{"formula": "layer of (001)-oriented m-HfO2 with an amorphous SiO2 underlayer", "case": "Si atom (bonded to 4 O at 1.61 to 1.63 Å; 2.3 Å from the defect's centre; 4.2 Å into the amorphous SiO2 from the interface) at an O vacancy (charge +2; 6.2 Å into the amorphous SiO2 from the interface) in a stack", "xc": "r2SCAN ΔSCF on HSE06 geometries", "remark": "atoms' shifts narrowly missed their lab check; one small model of the interface; includes a wider rearrangement of the stack; not converged with the cell's size; the frozen core made Si's shifts 12% too large in test molecules", "ΔE_B(Si 2p) relative to the same atom in the defect-free system [eV]": 0.58}
{"formula": "zincite (ZnO)", "case": "vanadium-on-Zn substitution, net spin 1 μB at charge +2 and 2 μB at charge +1", "xc": "DFT-HSE06", "remark": "such values missed their lab check", "relaxation energy in charge state +2, from the equilibrium geometry of charge state +1 [eV]": 1.11, "mean number of phonons emitted (Huang–Rhys factor) on relaxing in charge state +2 from the charge +1 geometry": 19, "effective phonon energy ħΩ in charge state +2, along the +2/+1 configuration coordinate [meV]": 55, "relaxation energy in charge state +1, from the equilibrium geometry of charge state +2 [eV]": 1.16, "mean number of phonons emitted (Huang–Rhys factor) on relaxing in charge state +1 from the charge +2 geometry": 21, "effective phonon energy ħΩ in charge state +1, along the +2/+1 configuration coordinate [meV]": 53}
{"formula": "Ga dangling bond (backed by two As and one O) with Mg in place of the Ga near the interface of Al2O3 on cation-terminated In0.5Ga0.5As(001)", "case": "0.3 Å into the In0.5Ga0.5As from interface 2, the lower cation-terminated (001) face of In0.5Ga0.5As against Al2O3", "xc": "DFT-r2SCAN", "remark": "one site in one model; shallow levels aren't counted; the defect moves or rebonds away from this site", "thermodynamically stable charge state for all Fermi levels in the In0.5Ga0.5As gap [e]": 0.00}
{"formula": "amorphous SiO2 with 4.1 Si-CH3 per nm²", "case": "O atom (in a molecule with no bond to the surface; bonded to C and Hf) of intact adsorbed Hf(MeCp)2Me(OMe), coverage 0.69 per nm²", "xc": "HSE06 ΔSCF on r2SCAN+rVV10 geometries", "remark": "not checked against measurements; one small patch, and a learned potential made the glass", "core-level O 1s binding-energy shift (relative to O bonded to C and Hf in gaseous Hf(MeCp)2Me(OMe)) [eV]": -0.94}
{"formula": "Si–Si bond oxidation by H2O2 in the presence of NH3 in water (SiH2(OH)-SiH3 cluster model of Si)", "case": "3 further explicit waters, etchant at 1 mol/L, its parts already together, multistep oxidation", "xc": "PBE0-D3(BJ)/SMD//B3LYP-D4", "remark": "this method missed its lab check; the change with temperature is unreliable", "log10 of the Eyring rate constant per bond (s⁻¹) at 80 °C and 1 M preassociated etchant": 4.7}
{"formula": "Al(111) with no preadsorbed species", "case": "band of the bend of CH bonded to two C (the 6th highest in wavenumber of 6 such; 2 modes per cell) at the reacting site after the step RuCp2 → Ru(C5H5)* + C5H5*, 1.1 nm² cell", "xc": "r2SCAN+rVV10", "remark": "such values missed their lab check in r2SCAN+rVV10; the product may have lower forms", "harmonic freq. (intensity-weighted avg.) [1/cm]": 766, "harmonic frequency of the deuterated isotopologue (D replacing H) [1/cm]": 570}
{"formula": "gas-phase dissociation SbCl3(NHMe2) → SbCl2(NHMe2) + Cl", "xc": "CCSD(T)//ωB97X-D3(BJ)", "remark": "not checked against measurements", "BDE at 0 K [eV]": 3.51}
{"formula": "SiH3CH3 adsorbed on Si-terminated MnP-structured RhSi(011) (b < a < c) precovered with 8.8 Cl nm⁻²", "case": "1.58 nm² cell", "xc": "optB88-vdW//rev-vdW-DF2", "remark": "the same calculation in rev-vdW-DF2 missed its lab check on clean surfaces; a pose with a barely broken bond is lower; an adsorbed state may be short-lived; it binds differently on the clean surface", "ΔE_ads relative to the clean surface (positive = weaker adsorption) [eV]": 0.10}